Calculated properties

crystal; symmetry; case; functional; remark; surface energy [J/m²]
W3MoC4; Imm2; (100) surface, 7.2 Å film; PET-OMat-S (machine-learned potential); -; 3.62
Ta2CN; P-6m2; (11-20) surface, 8.9 Å film; LDA; doubtful: it includes the strain energy of another functional's geometry; 3.31
V11Pt; Immm; (001) surface, 6.2 Å film; r²SCAN+SOC; doubtful: it includes the strain energy of another functional's geometry; 3.15
NiAlNO; P4/nmm; (101) surface, 15.6 Å film; LDA; doubtful: it includes the strain energy of another functional's geometry; 0.95